We ran RPBE on Si3N4 in P63/m (β-Si3N4 structure, equibiaxial tensile strain in the (0001) plane, out-of-plane lattice relaxed) and found that its mean in-plane Cauchy stress at a biaxial strain of 12% is 38.6 GPa and its mean in-plane Cauchy stress at a biaxial strain of 14% is 37.2 GPa. When La–Sc co-doped polar o-phase HfO2 (Pca2_1) with La on 6.25% and Sc on 6.25% of cation sites, compensated by vacancies on 3.12% of O sites (σ = 0, Hf28La2Sc2O62 SQS (one configuration), homogeneous P reversal through Pbcm, O anions traversing the metal planes) is calculated with LDA (remark: the same calculation in r2SCAN+rVV10 missed its lab check; real films switch at far lower fields), the E_c,int from the path's maximum slope, forward direction is 19.4 MV/cm and the ideal coercive field from the steepest point of the switching energy profile, backward is 19.1 MV/cm. When the gas-phase dissociation InMe2(StBu)⁺ → InMe2⁺ + StBu is calculated with ωB97M-V//ωB97X-D3(BJ) (remark: not checked against measurements), the dissociation energy D_0 is 1.20 eV. When SiF4 + HCOOH → SiF3OCHO + HF (gas-phase protonolysis) is calculated with ωB97M-V//ωB97X-D3(BJ), the Eckart tunneling correction factor for the highest transition state at 100 °C is 1, the Eckart tunneling correction factor for the highest transition state at 200 °C is 1, the Eckart tunneling correction factor for the highest transition state at 300 °C is 1 and the Eckart tunneling correction factor for the highest transition state at 400 °C is 1. We ran r²SCAN on HSE06 geometries on a pair made of a vacant Si site and a vacant O site in alpha-quartz SiO2 in P3221 (charge +1, spin 1/2, about C1 symmetry, nucleus: O with 2 Si at 1.59 to 1.64 Å, 3.52 Å from the atom with the most spin) (remark: this charge is never the stable one) and found that its nuclear quadrupole coupling constant of ¹⁷O is -4.93 MHz and its local spin population from Voronoi analysis is 0.047 electrons. We ran r²SCAN on r²SCAN+rVV10 geometries on the 180° domain wall parallel to (10-10) in Al0.833Mg0.083Ti0.083N (wurtzite, P6_3mc) (zigzag inversion domain boundary (IDB*), single random configuration of 216 sites) (remark: not checked against measurements; the path didn't fully converge) and found that its average activation energy per unit wall area for moving a flat domain wall by one step is 384 mJ/m². When an O atom (bonded to 3 In and 2 Zn at 2.10 to 2.30 Å) in a-In-Zn-O (cation ratio In:Zn = 1:2) (pristine structure from quench run 2) is calculated with r2SCAN (remark: such values missed their lab check; a learned potential made the glass), the ¹⁷O QCC (C_Q) is -1.95 MHz and the asymmetry parameter of the nuclear quadrupole interaction is 0.76. When the gas-phase dissociative ionization e⁻ + InMeCl → InMe⁺ + Cl + 2 e⁻ is calculated with PBE0-D3(BJ)//ωB97X-D3(BJ) (remark: not checked against measurements), the thermodynamic threshold (T = 0 K) is 10.13 eV. We ran ωB97X-D3(BJ) on gaseous BH2 (name: boron dihydride) and found that its distance from the boron centre to a ligand hydrogen atom is 1.192 Å and its H-B-H bond angle is 129 deg. We ran ωB97X-D3(BJ) on the gas-phase reaction HfCpCl3 + SiF(OH)(OSiH3)2 → Hf(OSiF(OSiH3)2)Cl3 + CpH (second reactant: a molecular model of a silanol beside a fluoride; surface modeled: silica) (remark: another of the model's groups binds in the highest saddle, which may lie too low) and found that its entropy of the singlet transition state relative to the separated reactants at 298 K and 1 bar is -246.0 J/(mol K) and its zero-point energy correction to the activation enthalpy from separated reactants (singlet pathway) is -7.7 kJ/mol. When YCo2B2 in I4/mmm is calculated with TASK (remark: not checked against measurements), the ballistic-limit conductance per cross-sectional area, current crossing the (001) plane is 0.663 ×10¹⁵ S/m², the ballistic-limit conductance per cross-sectional area, current crossing the (100) plane is 0.428 ×10¹⁵ S/m², the ballistic-limit conductance per cross-sectional area, current crossing the (110) plane is 0.477 ×10¹⁵ S/m², the ballistic-limit conductance per cross-sectional area, current crossing the (101) plane is 0.480 ×10¹⁵ S/m², the ballistic-limit conductance per cross-sectional area, current crossing the (111) plane is 0.486 ×10¹⁵ S/m² and the mean ballistic G/A, averaged over all planes is 0.524 ×10¹⁵ S/m². We ran B3LYP-D4/C-PCM with no outer waters on aqueous [CrO(O2)2(OH)]⁻ (roughly pentagonal pyramidal, singlet, ligand bound by 4 O; ligand, in any protonation state: peroxide) and found that its highest harmonic vibrational frequency is 3766 cm-1. We ran rev-vdW-DF2 on one Cs atom on free-standing monolayer 1H-NbS2 with one S vacancy in the upper face (where it lands from below) and found that its q_Bader(Cs) is 0.89 e, its Hirshfeld moment on Cs is 0.00 Bohr magnetons, its net spin moment is 0 Bohr magnetons and its nearest-neighbour Cs–S distance is 3.31 Å. When perovskite-type CaHfO3 (coherent (110) layer, biaxial misfit strain u_m = +2%, single Pnma domain, pseudo-cubic axes ordered a ≤ b, strain-clamped response at 0 K) is calculated with PBEsol (remark: not checked against measurements), the smallest principal value of the zero-frequency dielectric tensor is 25.5, the intermediate principal value of the static permittivity tensor is 26.5 and the largest eigenvalue of the static dielectric tensor is 60.6. When the etch step *RuO2 + *F → RuO2F(g) (the Ru is an adatom, and takes F from the terrace) on Ru(0001) with 4.0×10¹⁴ F/cm² on its terrace (surface area of 1.01 nm² per cell) is calculated with r²SCAN+rVV10 (remark: not checked against measurements; a structure isn't fully relaxed; the open-shell product is less sure), the E_des(product) is 4.33 eV. We ran scalar-relativistic Hartree-Fock on an isolated pair of neutral Cu and Se atoms (lowest electronic state found, classical scattering by the repulsive part of the potential, by centre-of-mass energy) (remark: not checked against measurements) and found that its elastic momentum-transfer cross section Q_m at 100 eV is 3.62 Å², its elastic momentum-transfer cross section Q_m at 300 eV is 2.32 Å², its elastic momentum-transfer cross section Q_m at 1000 eV is 1.30 Å² and its elastic momentum-transfer cross section Q_m at 3000 eV is 0.662 Å². We ran r2SCAN on the 6 Zn atoms in amorphous indium gallium zinc oxide with an atomic ratio of In:Ga:Zn = 10:1:1 (pristine structure from quench run 1) (remark: not checked against measurements; a learned potential made the glass) and found that its standard deviation of per-atom Zn 1s binding-energy shifts in the initial-state approximation is 0.18 eV, its lowest initial-state Zn 1s BE shift relative to the site average is -0.25 eV and its most positive initial-state Zn 1s chemical shift from the average binding energy of these zinc atoms is 0.26 eV. We ran r²SCAN+rVV10 on Mo/Mo(1 ML)/W(110) with the overlayer pseudomorphic, single adatom (remark: the added element's arrangement is assumed) and found that its shortest distance to an Mo atom at the most stable adsorption site is 2.39 Å, its height above the topmost atom of the clean surface at the most stable adsorption site is 1.81 Å, its Bader charge q in the most favorable site is -0.13 e and its abs(m_s) of the adatom from Hirshfeld partitioning, lowest-energy adsorption site is 0.00 Bohr magnetons. When Mo diffusion via vacancies in Ti2CN in I41/amd (ordered-alloy cell, substitutional defect at Ti as a complex with a Ti monovacancy) is calculated with r2SCAN (remark: not checked against measurements), the E_b(solute–vacancy), with E_b > 0 for attraction is 0.35 eV. We ran LC-ωPBE-D3(BJ)/SMD//B3LYP-D4 with no outer waters on the complexation reaction [In(H2O)6]³⁺ + C2H7NO = [In(C2H7NO)(H2O)4]³⁺ + 2 H2O in water (ligand, in any protonation state: ethanolamine) (remark: the same calculation in ωB97M-V/SMD missed its lab check; the method's mean absolute error on like measurements is 8.8 log units) and found that its log K for binding at 25 °C is 10.3. When V_In–2H complex near the interface of a-Al2O3 on a-In3GaZn2O8 (2.3 Å from interface 1 on the amorphous In3GaZn2O8 side) is calculated with HSE06 (remark: one site in one model; one charge is only metastable; the glass itself may hold the carrier; this method missed its lab check), the thermodynamic transition level ε(+1/0) relative to the valence band maximum of amorphous In3GaZn2O8 is 2.44 eV. We ran r²SCAN+rVV10//rev-vdW-DF2 on the reaction MoO(acac)2(OH)* → MoO(acac)2* + OH* on Mo(321) (acac: acetylacetonate) (remark: the same calculation in rev-vdW-DF2 missed its lab check) and found that its reaction barrier measured from the adsorbed reactant is 0.37 eV. When Gd-doped tetragonal (P42/nmc) Hf0.5Zr0.5O2 with Gd on 6.25% of cation sites and compensating vacancies on 1.56% of O sites (fully relaxed, single Hf15Zr15Gd2O63 SQS) is calculated with r²SCAN+rVV10 (remark: not checked against measurements; the tetragonal cell is distorted, and is tetragonal only on average; the cell is held, and may deform if free; the atoms moved further after the cell was relaxed, which leaves some stress), the one third of the trace of the optical dielectric tensor is 4.87. We ran a collision-limit estimate on ωB97M(2)//PBE0-D3(BJ) on the gas-phase reaction Ir(MeCp)(C2H4)2 → Ir(C2H4)2 + MeCp (remark: not checked against measurements; far from the other functionals) and found that its common logarithm of an upper bound on the high-pressure-limit rate constant in s⁻¹ at 200 °C is -23.1, its common logarithm of an upper bound on the high-pressure-limit rate constant in s⁻¹ at 300 °C is -15.5 and its common logarithm of an upper bound on the high-pressure-limit rate constant in s⁻¹ at 400 °C is -10.1. We ran r²SCAN molecular dynamics on the recoil ejection of As from the surface of clean GaAs(110) (momentum imparted along the outward normal to the topmost atom, As, held to the surface by 3 As-Ga bonds, 1.35 nm² surface cell at 0 K) (remark: not checked against measurements) and found that its threshold recoil energy is 7.71 eV and its recoil threshold energy normalised by the frozen-atom removal energy is 1.34. We ran RPBE//r²SCAN+rVV10 on the reaction Hf(OCH3)2* + 2 F* → Hf vacancy + HfF2(OCH3)2(g) at a top Hf atom (originally bonded to already come out onto the surface, 6.3 Å from its site, and has 6 F) on fluorine-terminated m-HfO2(-111) with a F surface density of 18.3 nm⁻² (on a reconstructed surface, cell area 1.31 nm²) (remark: not checked against measurements; includes a rearrangement of the surface; the surface has many rebuilt forms, and lower ones may exist; the surface is metastable, as it has a lower form) and found that its desorption energy (E_des) of the etch product is -0.19 eV. We ran PBEsol on wurtzite-structure AlN with 33.3% of its cation sites occupied by Y ((0001) thin film under 0% biaxial strain, one quasirandom Al32Y16N48 supercell) (remark: not checked against measurements) and found that its static dielectric constant in the c-plane, strain-clamped is 10.90 and its ε_zz (static, z ∥ c) at constant strain is 14.58. We ran PBEsol on rescaled r²SCAN geometries on a free-standing 3.1 nm thick (111) film of Au in Fm-3m (13 atomic layers) (remark: not checked against measurements) and found that its per-atom excess energy E_exc vs. bulk (0 K) is 0.068 eV/atom and its effective surface energy γ_eff at 0 K (excess energy per nominal area) is 0.98 J/m². When an O atom (neighbours Ga at 1.87 Å (which has 4 O), Zn at 1.97 Å (2 O), Zn at 1.99 Å (4 O), Zn at 2.17 Å (4 O); 2.87 Å from the defect) at an O vacancy (charge +1; the missing O was bonded to 1 Ga and 2 Zn; nearest metals Zn at 1.5 Å, Ga at 2.0 Å, Zn at 2.8 Å, Ga at 3.0 Å and Zn at 3.1 Å) in a-Ga-Zn-O (cation ratio Ga:Zn = 2:1) is calculated with HSE06 on r²SCAN geometries (remark: not checked against measurements; a learned potential made the glass; this form is never the stable one in HSE06), the ¹⁷O Fermi contact term is -67.0 MHz, the smallest-magnitude ¹⁷O A-tensor principal component is -55.7 MHz, the ¹⁷O hyperfine tensor eigenvalue of second-largest magnitude is -56.2 MHz and the principal ¹⁷O hyperfine coupling constant of largest magnitude is -89.1 MHz. When Ti3B4 in Immm (r2SCAN structure, axes a < b < c) is calculated with PBEsol + Boltzmann transport with a constant mean free path (remark: not checked against measurements), the transverse orbital magnetoresistance ratio averaged over three axes for field times mean free path of 100 T nm is 1.3 %, the transverse orbital magnetoresistance ratio averaged over three axes for field times mean free path of 1000 T nm is 34 %, the longitudinal orbital MR ratio [ρ(B) − ρ(0)]/ρ(0) at Bℓ = 100 T nm, three-axis mean is 0.43 % and the longitudinal orbital MR ratio [ρ(B) − ρ(0)]/ρ(0) at Bℓ = 1000 T nm, three-axis mean is 11 %. When an O vacancy holding one H in amorphous Ga-Zn oxide (Ga:Zn = 1:5) (mean over sites) is calculated with HSE06 + transition-state theory with r²SCAN prefactors (remark: a learned potential made the glass; not checked against measurements), the log10 k_hop(100 °C) in s⁻¹, minimum-E_a H migration between metal cations, defect charge +1 is -5.8, the log10 k_hop(250 °C) in s⁻¹, minimum-E_a H migration between metal cations, defect charge +1 is -0.3 and the log10 k_hop(400 °C) in s⁻¹, minimum-E_a H migration between metal cations, defect charge +1 is 2.8. We ran LAK on r²SCAN geometries on an In atom (neighbours O at 2.16, 2.18, 2.18, 2.25, 2.26 and 2.31 Å; nearest metal Zn at 3.03 Å; 4.94 Å from the defect) at an O vacancy (charge +1; the missing O was bonded to 1 In and 3 Zn; nearest metals Zn at 1.9 Å, In at 1.9 Å, Zn at 2.3 Å, Zn at 2.5 Å and Zn at 3.5 Å) in amorphous indium gallium zinc oxide with an atomic ratio of In:Ga:Zn = 1:1:2 (remark: not checked against measurements; a learned potential made the glass; the isotropic part lacks core polarization; this form is never the stable one in HSE06) and found that its ¹¹⁵In hyperfine tensor average (A_xx + A_yy + A_zz)/3 is 27.5 MHz, its smallest-magnitude principal value of the ¹¹⁵In hyperfine tensor is 26.1 MHz, its principal value of A(¹¹⁵In) with the second-largest magnitude is 26.5 MHz and its principal hyperfine parameter A_ii of ¹¹⁵In (largest in magnitude) is 29.8 MHz.